Computed values

crystal	space group	functional	result
Rb2OsCl4F2	I4/mmm	r2SCAN+rVV10	largest sphere-integrated spin magnetic moment 0.95 Bohr magnetons
tetragonal CeCdAsO	P4/nmm	DFT (r2SCAN)	largest sphere-integrated spin magnetic moment 0.93 Bohr magnetons
Nb4Cr2Si5	Ibam	DFT (r2SCAN)	largest sphere-integrated spin magnetic moment 2.05 Bohr magnetons; altermagnetic stabilisation energy, min E_other − min E_AM -60 meV per magnetic atom
orthorhombic MnIr3	Cmmm	DFT (r2SCAN)	largest sphere-integrated spin magnetic moment 3.61 Bohr magnetons
tetragonal BaCrS2	P4/nmm	DFT (r2SCAN)	largest sphere-integrated spin magnetic moment 3.31 Bohr magnetons
tetragonal FeRhAl2	P4/mmm	DFT (r2SCAN)	largest sphere-integrated spin magnetic moment 2.14 Bohr magnetons
monoclinic AgIrF5	C2/c	DFT (r2SCAN)	largest sphere-integrated spin magnetic moment 0.47 Bohr magnetons; average spin splitting within 1 eV below the valence band maximum 0.023 eV; mean spin splitting ⟨ΔE_s⟩ of the empty bands (lowest 1 eV) 0.017 eV
tetragonal V4MnRu	P4/mmm	DFT (r2SCAN)	largest sphere-integrated spin magnetic moment 2.29 Bohr magnetons